r²SCAN+rVV10 predicts that a single Pd adatom on clean Si(100)-p(2×2) with buckled dimers has a minimum adatom–Si distance at the TS of the lowest-barrier hop of 2.36 Å, a hTS of the easiest hop (zero at the clean surface's outermost atom) of -0.41 Å, a q_Bader at the saddle point of the easiest hop of -0.40 e and an adatom spin moment magnitude (Hirshfeld) at the lowest-barrier hopping saddle point of 0.00 μB. BEEF-vdW on rescaled rev-vdW-DF2 geometries predicts that F diffusion toward the bulk at the tetragonal MoSi2(112) surface with Si termination (F coverage 1.2 atoms/nm², from the most stable surface site to the most stable subsurface site up to 2.15 Å deep) (remark: not checked against measurements; the saddle leads to a state with a displaced host atom) has an overall electronic energy barrier (w/o ZPVE) of 5.09 eV. optB86b-vdW on r²SCAN geometries predicts that a neutral missing nitrogen atom in TiN (titanium nitride) in Fm-3m (chemical-potential range limited by precipitation of the pure elements or by vacancies forming spontaneously, without other compounds as competing phases) (remark: not checked against measurements) has a Ti-rich formation energy of 0.00 eV and a N-rich formation energy of 2.52 eV. HSE06 on r²SCAN geometries predicts that the threading screw (c-type) dislocation in GaN in P63mc (Burgers vector [0001], line along [0001], lowest core structure found, dipole array with cores 18 Å apart) (remark: not checked against measurements) has a total dislocation energy per unit length, core plus elastic of 3.655 eV/Å. r2SCAN meta-GGA gives an B interstitial at the Σ5 (310)/[001] symmetric tilt GB in Cu3Au-type Al3Sc (interstitial site of lowest energy, 1 impurity atom per 1.06 nm²) (remark: not checked against measurements) a ΔE for moving the solute from an interstitial site in bulk Al3Sc to the segregation site (negative = downhill) of -1.05 eV. r²SCAN ΔSCF on r²SCAN+rVV10 geometries predicts that a surface Hf atom (bonded to 6 O, and to O of the adsorbate; 1.8 Å below the adsorbate-free surface's top heavy atom) beside intact adsorbed CO2 on hydroxylated monoclinic HfO2 (-111) facet with 2.3 terminal OH and 2.3 μ-OH groups per nm² (areal coverage of 0.76 per square nanometer) (remark: its lab check passed, but had no case like this; at best metastable, as a reacted form is lower; less sure for a transition metal in a compound) has a ΔBE(Hf 4f7/2) vs. the substrate peak of 0.21 eV, a Hf 4f7/2 initial-state shift vs. the substrate line of 0.09 eV and a screening component of the substrate-referenced hafnium 4f7/2 binding-energy shift of 0.12 eV. transition-state theory on rev-vdW-DF2//r²SCAN+rVV10 predicts that the reaction O-TaCl4* + H2O → O-TaCl3(OH)* + HCl (co-reactant's ligand exchange; following O-H* + TaCl5 → O-TaCl4* + HCl; the grafted Ta is bonded to one O and one OH of the surface) on amorphous InGaZnO4 with 6.9×10¹⁴ OH/cm² (1.16 nm² simulation cell) (remark: r2SCAN+rVV10 missed its lab check on barriers; a higher saddle may lie on the way; one patch of a glass that a learned potential made; other bonds change too) has a log10 of the rate coefficient in s⁻¹ for crossing the barrier out of the adsorbed state at 100 °C of -0.9, a log10 of the rate coefficient in s⁻¹ for crossing the barrier out of the adsorbed state at 200 °C of 2.3, a log10 of the rate coefficient in s⁻¹ for crossing the barrier out of the adsorbed state at 300 °C of 4.5 and a log10 of the rate coefficient in s⁻¹ for crossing the barrier out of the adsorbed state at 400 °C of 6.0. r²SCAN on r²SCAN+rVV10 geometries gives a surface Ni atom (bonded to 5 Si, and to Ga of the adsorbate; 0.1 Å below the adsorbate-free surface's top heavy atom) beside reacted GaEt3 (split into C2H5Ga (on Ni) and 2 × C2H5 (on Si)) on NiSi(010) (clean surface, Pnma indexing, b = shortest axis) (areal coverage of 0.89 per square nanometer) (remark: the thin slab distorts; the surface is metastable, as it has a lower form; other products may be lower) a ground-state QTAIM charge of Ni of -0.41 e and a Ni Bader charge (core-hole state, incl. hole charge) of -0.06 e. PBEsol on HSE06 geometries gives a complex of a copper interstitial defect and a substitutional aluminum impurity at the silicon site in α-quartz silica (charge +1, spin 1/2, about C1 symmetry, nucleus: O with 1 Si at 1.64 Å, 1 Al at 1.81 Å and 1 Cu at 1.99 Å, 1.99 Å from the atom with the most spin) an isotropic hyperfine parameter a for ¹⁷O of -42.0 MHz, a ¹⁷O dipolar hyperfine coupling T (A∥ = a_iso + 2T) of -19.3 MHz, a ¹⁷O quadrupole coupling constant of 4.90 MHz and a Voronoi spin population of the atom of 0.114 electrons. HSE06 on r²SCAN+rVV10 geometries gives polar orthorhombic (space group No. 29, Pca2_1) ZrO2 containing V on 12.5% of cation sites and compensating cation-site vacancies on 3.12% of cation sites (σ = 0, Zr27V4O64 SQS (one configuration), homogeneous P reversal through P4_2/nmc) (remark: the tetragonal structure is distorted) a calculated energy band gap (at the transition state) of 3.09 eV. B3LYP-D4/C-PCM predicts that the second transition state in the aqueous cleavage of the Si-O bond of Si(CH3)2(OH)-OSiH3 (a cluster model of a low-k organosilicate) by acid hydrolysis with H3O⁺ (3 further explicit waters, etchant at 1 mol/L, associative path; at this point: Si-O breaks and H transfer) has a Si–O distance to the leaving group of 2.237 Å and an imaginary-mode frequency νi (magnitude) of 68 1/cm. HSE06 hybrid DFT predicts that CaNiN (calcium nickel nitride) in P4_2/mmc (r2SCAN-optimized geometry) has a mean Fermi velocity vF of 5.86 ×10⁵ m/s.